Calculated properties

Formula, Space group, Case, Functional, Result
Mg4PdAu2, -, "(0001)-oriented film, thickness t ≈ 15 Å (ordered-cell indices), Cd substitution at the outermost Mg sites", DFT-LDA, DOS within ~0.2 eV of EF 0.325 states/eV per atom
LaAu2ZnGa, "I-4m2, #119", "(100) surface plane, 6.5 Å thick film", HSE06 hybrid DFT, DOS within ~0.2 eV of EF 0.512 states/eV per atom
ScZrAl, "I4mm, #107", "(110) surface plane, 11.1 Å thick film", HISS, DOS within ~0.2 eV of EF 0.655 states/eV per atom
AgSn4Se5, I4/m, "(110) surface, 19.6 Å film", r2SCAN+SOC, DOS within ~0.2 eV of EF 0.308 states/eV per atom
Ba3LaO4, "C2/m, #12", "(010) surface plane, 9.4 Å thick film", HISS, DOS within ~0.2 eV of EF 0.309 states/eV per atom
SrCo2PAs, I4mm, -, r2SCAN meta-GGA, DOS within ~0.2 eV of EF 0.575 states/eV per atom; spin polarization around the Fermi energy 31.64 %; max. atomic spin moment ms 0.480 μB
Hf3RhAu2Al3, "P-62m, #189", "(10-10) surface plane, 5.8 Å thick film", vdW-DF-cx, DOS within ~0.2 eV of EF 0.843 states/eV per atom
Ag2CuAl2, "R-3m, #166", -, DFT (PBEsol), DOS within ~0.2 eV of EF 0.303 states/eV per atom
LaIr, "P6_3/mmc, #194", "(10-10) surface plane, 11.5 Å thick film", DFT (PBEsol), DOS within ~0.2 eV of EF 0.526 states/eV per atom
UTcC2, "Pnma, #62", "(001) surface plane, 11.0 Å thick film", DFT (PBEsol), DOS within ~0.2 eV of EF 1.381 states/eV per atom
TiVGe, "I4/mmm, #139", "(001) surface plane, 20.8 Å thick film", optB88-vdW, DOS within ~0.2 eV of EF 0.741 states/eV per atom
LaYNi4Sn2, "P-6m2, #187", "(11-20) surface plane, 4.3 Å thick film", vdW-DF, DOS within ~0.2 eV of EF 0.602 states/eV per atom
silver nickelate, -, "(100)-oriented film, thickness t ≈ 10 Å (ordered-cell indices), S substitution at the outermost O sites", DFT (PBEsol), DOS within ~0.2 eV of EF 0.538 states/eV per atom; spin polarization around the Fermi energy -36.95 %; max. atomic spin moment ms 0.409 μB
TaNiSi, "R-3m, #166", "(10-11) surface plane, 9.9 Å thick film", HSEsol, DOS within ~0.2 eV of EF 0.477 states/eV per atom
CoPt2Cu2, "R3m, #160", "(11-20) surface plane, 8.0 Å thick film", r2SCAN meta-GGA, DOS within ~0.2 eV of EF 0.642 states/eV per atom; spin polarization around the Fermi energy -45.03 %; max. atomic spin moment ms 2.173 μB
CrFe3Sb4, "P-3m1, #164", "(10-10) surface plane, 6.8 Å thick film", DFT (PBEsol), DOS within ~0.2 eV of EF 1.267 states/eV per atom; spin polarization around the Fermi energy -44.13 %; max. atomic spin moment ms 2.875 μB